Task: estimate the HSE06 result for FeB2O4 in C2/c, #15.
Answer: total magnetic moment per atom 0.0 Bohr magnetons per atom